Computed values

crystal	space group	system	functional	remark	electronic density of states near the Fermi level (within about 0.4 eV) [states/eV per atom]
Ti3Zn3N	Fd-3m	In substituting for Zn (6-fold site), 1 in 12	HSE	-	0.488
Hf₂ScCaN₄	Imma, no. 74	neutral N vacancy (VN) (next to 2 Ca, 3 Hf and 1 Sc), 32-atom cell	BEEF-vdW	-	0.197
AuNbHf	P4/nmm, no. 129	neutral Nb vacancy (VNb), 24-atom cell	r²SCAN	-	0.706
TaZr₃S₈	R3̄m, no. 166	Bi atom occupying a Ta lattice site (BiTa), 1 in 4	rVV10	-	0.275
In₆Rh₅	Immm, no. 71	-	GGA-PBEsol	-	0.422
Ag2CuTiS4	I-42m	neutral Ti vacancy, 40-atom cell	SOGGA	doubtful: the average over energy may be far from the value at the Fermi level itself, and can even change the other way	0.601
InMg₇	Fm3̄m, no. 225	neutral In vacancy (VIn), 64-atom cell	r²SCAN	doubtful	0.377
GeSi6C6Sn	Cm	neutral Si vacancy (site 5 of 6), 28-atom cell	GGA-PBEsol	-	0.063